compound; case; theory; remark; dopant segregation energy from the center of the film (negative when segregation is favored) [eV per Ti]
a free-standing (111) film of 6 cation layers cut from polar orthorhombic (Pca21) HfO2; polar axis c, with 1 × (OH⁻ added on the positive face and H⁺ added on the negative face), doped with 1 Ti for Hf per 45 Å² cell, dopants in the outermost cation layer at the polarization's negative face; r2SCAN+rVV10; this method missed its lab check; -0.293